Simulation summary

Within PBEsol, C substitutionals on Si sites at the (101) TB in C54 TiSi2 (1.24 solute atoms per nm², with a the shortest axis and c the longest) (remark: not checked against measurements) is found to have a minimum E_seg with respect to an equivalent bulk TiSi2 site (negative if bound) of -1.52 eV.